stannite Cu2ZnGeSe4 (I-42m, No. 121), vanadium incorporated on the Cu sublattice, 1 in 8 by r²SCAN (remark: doubtful: the moment doesn't fit the electron count, so bands are partly filled on this k-mesh) → net spin magnetization integrated over the cell 3.4 μ_B, largest on-site spin moment 2.424 μ_B
Sr2CuSi(11-20) (R3m, No. 160), 8.3 Å film by MS-B86bl → WF 2.56 eV
Pt2Ni12Si7 (P-6, No. 174) by SevenNet-l3i5 (machine-learned potential) → modulus of rigidity (Hill average) 50.50 GPa, modulus of elasticity (Hill average) 140.1 GPa, elastic constant C11 300.4 GPa, elastic constant C12 185.9 GPa, elastic constant C13 189.6 GPa, elastic constant C33 200.5 GPa
ordered Ba0.5Ca0.5As (P-6m2, No. 187) by GGA-PBEsol → modulus of rigidity (Hill average) 24.29 GPa, modulus of elasticity (Hill average) 61.33 GPa, elastic constant C11 73.65 GPa, elastic constant C12 34.21 GPa, elastic constant C13 24.52 GPa, elastic constant C33 74.06 GPa
Cd2Mn3O8 (C2/m), S substituting for O (site 1 of 3), 1 in 16 by LDA (remark: not the ground state) → calculated widest band gap in the vicinity of the Fermi level 0.833 eV, calculated occupied-unoccupied gap 0.833 eV
Al2VO5(001) (Cmcm, No. 63), 4.8 Å film by PET-OMat-S (machine-learned potential) → surface formation energy 1.54 J/m2
Pt5In (P-62m, No. 189), Zn_{Pt} center (next to 2 In and 10 Pt), 1 in 30 by r²SCAN → a-axis lattice constant 4.883 Å, c 4.643 Å, ⟨d_NN⟩ (dopant site, 12-fold coordination) 2.807 Å, per-atom volume change ΔV/V_0 -0.123 %
orthorhombic CoSe2(010), 8.6 Å film by r²SCAN → WF 5.27 eV
Cs2CuAuI6(100) (I4/mmm, No. 139), 12.1 Å film by r²SCAN → VBM depth below vacuum 5.73 eV
Li2NiO2 (P-3m1), (0001) surface, 4.9 Å film by PBEsol+DMFT → largest local d moment surviving at long times in the paramagnet 1.890 μ_B, max. instantaneous d moment 1.918 μ_B
ordered Zn0.5Hg0.5Se (Cm, No. 8) by vdW-DF2 → volume per atom 29.7 Å3/atom
Sc6TaO12 (R-3, No. 148) by GGA-PBEsol → formation energy per atom -3.37 eV/atom
RhAl6Ge2 (P-62m, No. 189) by MS-B86bl → calculated band gap E_g 0.00 eV
C49 ZrSi2(100), 5.5 Å film by r²SCAN → surface formation energy 2.10 J/m2
Ge2Si (Cm, No. 8), Va_{Ge}^{0} center (site 4 of 8), 72-atom cell by LDA → calculated occupied-unoccupied gap 0.000 eV
Nb2CrMn (P4/mmm, No. 123), Va_{Cr}^{0} center, 32-atom cell by r²SCAN → mean outward relaxation of the nearest neighbours around the defect -0.054 Å, greatest distance moved by any host atom 0.054 Å